Simulation summary

When Mn2Ni4ZnGe (C2/m) (-1.2% uniaxial strain along [001]) is calculated with LDA, the net moment is 1.01 μB per atom.

We ran PBE on Co5Cu3 (P-6m2) ((0001) plane strained biaxially by -2.4%) and found that its net moment is 1.01 μB per atom.